Calculations on Zn$_2$MgSe$_3$ [P3m1] with DFT-PBEsol yield a formation energy from the elements of -0.8 eV atom⁻¹. Calculations on VCu$_3$Se$_2$S$_2$ [Cmm2] with DFT (LDA) yield a formation energy from the elements of -0.6 eV atom⁻¹. With PBE+D4, we obtain for K$_2$Se$_3$ [Cmc2$_1$] (remark: doubtful: it includes the strain energy of another functional's geometry) a formation energy from the elements of -0.7 eV atom⁻¹. Calculations on SnCdO$_3$ [R32] with SevenNet-0 (machine-learned potential) yield a formation energy from the elements of -1.4 eV atom⁻¹. With DFT-PBE, we obtain for GaAl5P6 [Pmm2] a formation energy from the elements of -0.6 eV atom⁻¹. In experiments on NbS2 (phase not stated), the formation enthalpy is -356 kJ/mol, or -1.23 eV/atom (298.15 K). With rVV10, we obtain for 2H-NbS$_2$ [P6$_3$/mmc] a formation energy from the elements of -1.2 eV atom⁻¹. In the lab, WSi2 (I4/mmm) shows a formation enthalpy of -92.9 kJ/mol, or -0.321 eV/atom (tetragonal). Calculations on C11b WSi$_2$ with SevenNet-l3i5 (machine-learned potential) yield a formation energy from the elements of -0.4 eV atom⁻¹. With DFT-PBEsol, we obtain for GaInPAs [Pmc2$_1$] a formation energy from the elements of -0.3 eV atom⁻¹.